Crystal, Space group, System, Method, Remark, Result, experiment
BaF2 (111) covered by Ag3Sn (100), -, -, r²SCAN+rVV10, -, shortest distance across 2.31 Å; interface dipole 0.968 eV, -
interface of AlP0.6875As0.3125 with GaP on a (001) GaP substrate, -, -, HSE06 with spin–orbit coupling, -, electron barrier from the first layer into the second 0.595 eV; hole barrier from the first layer into the second -0.319 eV; calculated first layer's gap 1.94 eV; calculated second layer's gap 2.22 eV, -
NiO (100)/Cu2CdGeTe4 (001), -, -, r²SCAN+rVV10 with HSE06 band edges, -, valence offset (film less substrate) -1.63 eV; conduction offset (film less substrate) 2.47 eV, -
interface of Ag0.5K0.5TaO3 with CaTiO3 on a (001) SrTiO3 substrate, -, -, a dielectric-dependent hybrid with spin–orbit coupling, -, hole barrier from the first layer into the second 0.279 eV; calculated first layer's gap 3.50 eV; calculated second layer's gap 3.83 eV, -
Ga2Si2O7, C2/m, -, r2SCAN meta-GGA, -, formation energy -2.5 eV/atom, -
intermetallic Hf3Pd2In3, P-62m, -, r2SCAN meta-GGA, -, shear modulus 50 GPa; Young's modulus 132 GPa, -
Ge (110)/YScO3 (001), -, -, r²SCAN+rVV10 with HSE06 band edges, -, valence offset (film less substrate) 3.38 eV; conduction offset (film less substrate) -2.25 eV, -
HfSiO4 (100) covered by NbP (101), -, -, r²SCAN+rVV10, -, shortest distance across 2.10 Å; interface dipole 0.147 eV, -
Hf3Co on HfO2, -, -, r2SCAN meta-GGA, a learned potential made the glass; this method failed a lab check: effective work function on HfO₂, effective work function 3.50 eV, -
NaInSe2 (01-12) covered by TiN (100), -, -, r²SCAN+rVV10, -, shortest distance across 2.66 Å; interface dipole -2.13 eV, -
"Fm-3m Au(100) on R-3m AgScO2(01-12), fit 3", -, -, r²SCAN+rVV10, -, shortest distance across 2.36 Å; interface dipole 0.720 eV, -
CdP2 (100) covered by SiTe2 (01-11), -, -, r²SCAN+rVV10, -, shortest distance across 2.31 Å; interface dipole 0.0140 eV, -
amorphous Tm0.7Ta0.3O1.8 on GaN, -, -, dielectric-dependent PBE0, a learned potential made the glass; 4f levels left out, calculated insulator gap 5.91 eV, -
Sb2Te3 (0001) covered by CaZn2As2 (0001), -, -, r²SCAN+rVV10, -, work of separation 0.487 J/m²; shortest distance across 2.83 Å; interface dipole 0.419 eV, -
CaF2 (110) covered by YMg (110), -, -, r²SCAN+rVV10, -, shortest distance across 2.38 Å; interface dipole 2.90 eV, -
Al4C3 (0001)/AgBr (100), -, -, r²SCAN+rVV10 with HSE06 band edges, -, valence offset (film less substrate) 0.113 eV; conduction offset (film less substrate) 0.312 eV, -
InP (111)B covered by Ge4As2Te7 (0001), -, -, r²SCAN+rVV10, -, work of separation 0.449 J/m²; shortest distance across 3.06 Å; interface dipole -0.367 eV, -
film of Au (001) on Ta2C (0001) (anti-CdI2 structure), -, -, r²SCAN+rVV10, -, work of separation 4.41 J/m²; work of adhesion (at most twice the metal's surface energy) 2.79 J/m²; contact angle 0 degrees; spacing 2.13 Å, -
P63/mmc MnTe(10-10) on I4/mmm Tb2O2Te(101), -, -, r²SCAN+rVV10, -, work of separation 0.415 J/m²; shortest distance across 3.34 Å; interface dipole 1.13 eV, -
WC (10-10) covered by PdCu3 (100), -, -, r²SCAN+rVV10, -, work of separation 3.71 J/m²; shortest distance across 1.90 Å; contact potential -0.827 eV, -
MgGeAs2 (101) covered by δ-NbN (100), -, -, r²SCAN+rVV10, this method failed a lab check: work of separation, work of separation 1.20 J/m², -
"tetragonal HfO2 (100) covered by Ag (110), fit 2", -, -, r²SCAN+rVV10, -, shortest distance across 2.38 Å; interface dipole 0.728 eV, -
GeBi2Te4/SnS bilayer, -, -, HSE06 with r²SCAN's spin-orbit shift, -, calculated lower sheet's gap 2.13 eV, -
GaAs (100) covered by PrN (100), -, -, r²SCAN+rVV10, -, work of separation 1.15 J/m²; shortest distance across 1.96 Å; interface dipole -2.25 eV, -
interface of Ga0.6875In0.3125P with Ga0.625Al0.375P on a (110) Ga0.6875In0.3125P substrate, -, -, HSE06 with spin–orbit coupling, -, electron barrier from the first layer into the second -0.209 eV; hole barrier from the first layer into the second 0.141 eV; calculated first layer's gap 2.15 eV; calculated second layer's gap 2.08 eV, -
LuBiTe3 (2L), -, -, r²SCAN+rVV10, this method failed a lab check: work of separation, work of separation 0.286 J/m², -
NaCl-type hafnium carbide, -, -, r2SCAN meta-GGA, -, density 12.66 g/cm³; energy above competing phases -79 meV/atom; cohesive energy 8.07 eV/atom; states at Fermi level 0.12 per eV per atom, "density 12.76 g/cm³ (fcc), cohesive energy 8.05 eV per atom (cubic, atomization energy from thermochemical data at 298 K)"
film of CoAl (110) on Sr-terminated SrZrO3 (101) (orthorhombic perovskite structure), -, -, r²SCAN+rVV10 with HSE06 band edges, -, electron barrier 1.45 eV, -
Pnma GeS(001) on R-3m SrZrN2(10-14), -, -, r²SCAN+rVV10 with HSE06 band edges, -, valence offset (film less substrate) 0.212 eV; conduction offset (film less substrate) 0.753 eV, -
nickel iron sulfide (Ni3FeS4), P-43m, (211)-oriented surface, r2SCAN meta-GGA, -, surface energy 0.7 J/m2, -
magnesium tungsten oxide (Mg3WO6), P21/c, -, HSE06 hybrid DFT, -, calculated band gap 4.7 eV, -
Cmcm VB(010) on P42/nmc ZrO2(100), -, -, r²SCAN+rVV10, this method failed a lab check: work of separation, work of separation 2.60 J/m², -